Calculated properties

At the PBEsol level, In₃AlSb₃As (Cm) (uniaxial strain ∥ [100]: -0.5%) shows an energy relative to the unstrained cell of 0.153 meV/atom and a uniaxial stress, positive in tension of -0.299 GPa.
According to r2SCAN, CaZn₄Se₄Te (Imm2) (shear strain of +3% between the [100] and [010] directions) has an energy relative to the unstrained cell of 0.867 meV/atom and a shear stress of 0.355 GPa.
At the GFN1-xTB (tight binding) level, Al₄PAs₂Sb (R3m) (uniaxial strain ∥ [0001]: +1%) shows an energy relative to the unstrained cell of 0.695 meV/atom and a uniaxial stress, positive in tension of 1.016 GPa.
According to PET-OMat-S (machine-learned potential), TiPdGe (P-62m) (+1% uniaxial strain along [11-20], other dimensions held) has an energy relative to the unstrained cell of 0.981 meV/atom and a uniaxial stress, positive in tension of 2.005 GPa.
According to EAM (force field), Pt₅Pd (Cmmm) (shear strain of +4.5% between the [001] and [100] directions) has an energy relative to the unstrained cell of 7.592 meV/atom and a shear stress of 3.566 GPa.
According to PET-MAD-S 1.6 (machine-learned potential), cubic SnO₂ (Pa-3) (shear strain of +1.5% between the [110] and [001] directions) has an energy relative to the unstrained cell of 0.937 meV/atom and a shear stress of 1.834 GPa.
According to Stillinger-Weber (force field), Zn5STe4 (R3m) (+3.38% shear strain between [11-20] and [0001]) has an energy relative to the unstrained cell of 2.190 meV/atom and a shear stress of 0.783 GPa.
According to PBEsol, RbNaMgO₂ (C2/c) ((001) biaxial strain, ε = -1.5%) has an energy relative to the unstrained cell of 2.171 meV/atom and a mean in-plane stress, positive in tension of -1.486 GPa.